Computed values

When monoclinic Bi3AlSb2O11 (Pc) is calculated with r²SCAN, the average volume per atom is 12.5 Å³/atom.
When tetragonal NdNi2Sb2 (P4/nmm) is calculated with r²SCAN, the nearest-neighbour Ni–Sb distance is 2.50 Å and the nearest-neighbour Nd–Ni distance is 3.26 Å.
When orthorhombic C8H8N2 (P212121) is calculated with r2SCAN+rVV10, the carbon 2p occupation number per atom is 2.8, the DOS-weighted average of E − E_VBM over occupied C 2p states is -4.78 eV, the hydrogen 1s occupation number per atom is 0.7, the DOS-weighted average of E − E_VBM over occupied H 1s states is -5.79 eV, the nitrogen 2p occupation number per atom is 3.4 and the DOS-weighted average of E − E_VBM over occupied N 2p states is -5.06 eV.
We ran r²SCAN on cubic MnNiPtAl (F-43m) and found that its logarithmic derivative of the magnetic moment with respect to volume is 0.52 and its bulk modulus is 176 GPa.
We ran r²SCAN on orthorhombic RuRh2Pt2 (Immm) and found that its average Ru Bader charge is 0.27 e, its average Rh Bader charge is 0.06 e and its average Pt Bader charge is -0.19 e.
We ran r²SCAN on trigonal SrZrPd2Sb2 (P-3m1) and found that its ε″ (interband, 0.5 eV) is 19, its ε″ (interband, 0.75 eV) is 11, its ε″ (interband, 1 eV) is 4.9, its ε″ (interband, 1.25 eV) is 5.2, its ε″ (interband, 1.5 eV) is 11 and its ε″ (interband, 2 eV) is 18.
When orthorhombic TaVGa (Imma) is calculated with r²SCAN, the G is 111 GPa, the E-modulus is 276 GPa, the Poisson's ratio σ is 0.24, the ρ is 11 g/cm³, the bulk modulus is 177 GPa and the universal anisotropy index (5G_V/GR + KV/KR − 6) is 0.23.
We ran r2SCAN+rVV10 shifted to the HSE06 gap on monoclinic (Br5)(AsF6) (C2/c) and found that its index of refraction at 589 nm for light polarized 45° from the c-axis is 1.48, its nb(589 nm) is 1.99 and its RI at 589 nm (vibration direction 34° from a) is 2.18.
We ran r²SCAN on triclinic Ba8Al10O5(BO3)12 (P-1) and found that its oxygen 2p occupation number per atom is 5.1 and its DOS-weighted average of E − E_VBM over occupied O 2p states is -2.68 eV.
When hexagonal Hf3CoPd2Al3 (P-62m) is calculated with r²SCAN, the average interband dielectric loss factor ε″ over the 800–2500 nm band is 27.
When monoclinic C4H8ClN3O (P21/c) is calculated with r2SCAN+rVV10, the nitrogen 2p occupation number per atom is 3.6, the DOS-weighted average of E − E_VBM over occupied N 2p states is -5.36 eV, the chlorine 3p occupation number per atom is 5.7 and the DOS-weighted average of E − E_VBM over occupied Cl 3p states is -0.69 eV.
We ran r2SCAN+rVV10 shifted to the HSE06 gap on CsTlRuBr6 (P312) and found that its RI (long-wavelength limit) is 2.50, its high-frequency dielectric constant ε∞ is 6.25, its birefringence Δn at long wavelengths is 0.777, its birefringence at 589 nm is 1.661, its optical absorption edge at 1 μm⁻¹ (direct transitions only) is 1.42 eV and its calculated offset of the absorption onset above the band gap is 0.11 eV.